First-principles data

We ran r2SCAN on Ca2GaNbO6 (No. 12) and found that its shear modulus is 91.2 GPa, its Young's modulus is 235 GPa, its Poisson ratio is 0.29, its density is 4.88 g/cm³, its hydrostatic bulk modulus is 182 GPa and its universal anisotropy index is 0.10.